Calculated properties

When Co6NiRh in P-6m2 is calculated with r²SCAN, the net magnetization is 1.55 μ_B/atom.
When (C2H6O)2(Br2) in C2 is calculated with r2SCAN+D4, the net magnetization is 0.00 μ_B/atom.
We ran r²SCAN on Ti3Ge in Cmcm (remark: the magnetic order is undecided) and found that its net magnetization is 0.00 μ_B/atom.
We ran r²SCAN on Sc8Ni2Ru3Rh3 in Pm-3m and found that its net magnetization is 0.01 μ_B/atom.
When Ba2ZnP2 in Ibam is calculated with r²SCAN, the net magnetization is 0.00 μ_B/atom.
We ran r²SCAN on Ba2InHO3 in Immm and found that its net magnetization is 0.00 μ_B/atom.
When elpasolite Cs2NaLaF6 in Fm-3m is calculated with r²SCAN, the net magnetization is 0.00 μ_B/atom.
We ran r²SCAN on Rb3Sr2Pd10Tl5 in C2/m and found that its net magnetization is 0.00 μ_B/atom.
When Gd2CuAl in Fm-3m is calculated with PBE, the net magnetization is 3.67 μ_B/atom.
We ran r2SCAN+U on CsSnVF6 in Imma and found that its net magnetization is 0.00 μ_B/atom.
We ran r2SCAN+U on NiAs2O6 in P-31m and found that its net magnetization is 0.00 μ_B/atom.
We ran r²SCAN on Cu3Mn2O4F2 in C2/m and found that its net magnetization is 0.00 μ_B/atom.